DFT results

Q: What does r²SCAN give for AgGe2Pd8 (Immm)?
A: The absorption of a small sphere in water (400 to 700 nm) is 19 μm²/μm³ and the absorption of a small sphere in water (700 to 1350 nm) is 4.3 μm²/μm³.